First-principles data

cobalt nickel silicide Co2Ni3Si10 [Immm] / MACE-MPA-0 (machine-learned potential) / lowest ω_opt(Γ) (< 0 if imaginary): 82.72 cm^-1
ZnHgSeTe [R3m] / GGA-PBEsol / lowest ω_opt(Γ) (< 0 if imaginary): 29.64 cm^-1
Ge2Si [I-4m2], +1% biaxial strain in the (001) plane / DFT-LDA / lowest ω_opt(Γ) (< 0 if imaginary): 80.86 cm^-1
SbAlPAs [P3m1] / RPBE (remark: doubtful: it relaxed to a cell whose proportions differ from the given one's by over 8%) / lowest ω_opt(Γ) (< 0 if imaginary): 46.13 cm^-1
GeS (germanium monosulfide) [R3m], -1.5% biaxial strain in the (0001) plane / MACE-MPA-0 (machine-learned potential) (remark: doubtful: it relaxed to a cell whose proportions differ from the given one's by over 8%) / lowest ω_opt(Γ) (< 0 if imaginary): 151.0 cm^-1
Ge2STe [P4/mmm] / r²SCAN / lowest ω_opt(Γ) (< 0 if imaginary): -176.7 cm^-1
indium gallium arsenide InGa2As3 [I-4m2], +1.6% biaxial strain in the (001) plane / RPBE / lowest ω_opt(Γ) (< 0 if imaginary): 58.01 cm^-1
hcp K [P63/mmc] / PET-OMAD-S (machine-learned potential) / lowest ω_opt(Γ) (< 0 if imaginary): 30.78 cm^-1
CaCdF2I2 [R-3m] / PET-MAD-S 1.6+D3(BJ) (machine-learned potential) / lowest ω_opt(Γ) (< 0 if imaginary): -72.87 cm^-1
GaS (gallium(II) sulfide), 2D form, +4.8% biaxial strain in its plane / GGA-PBE / lowest ω_opt(Γ) (< 0 if imaginary): 67.15 cm^-1
Al2In4Sb3As3 [Pmm2] / PET-OMAD-S (machine-learned potential) / lowest ω_opt(Γ) (< 0 if imaginary): 34.47 cm^-1
copper indium tin oxide CuInSnO4 [Pmc21] / MACE-MPA-0 (machine-learned potential) / lowest ω_opt(Γ) (< 0 if imaginary): -165.8 cm^-1
alpha-tantalum hemicarbide [P-3m1], -1% biaxial strain in the (0001) plane / GGA-PBE / lowest ω_opt(Γ) (< 0 if imaginary): 125.4 cm^-1
Sc4InN5 [I4/mmm] / GGA-PBE / lowest ω_opt(Γ) (< 0 if imaginary): 109.4 cm^-1
wurtzite indium(III) antimonide [P63mc], +3.6% uniaxial strain along [11-20] / revPBE / lowest ω_opt(Γ) (< 0 if imaginary): 29.51 cm^-1
BiSbSTe2, sheet, +3% biaxial strain in its plane / GGA-PBEsol / lowest ω_opt(Γ) (< 0 if imaginary): 39.63 cm^-1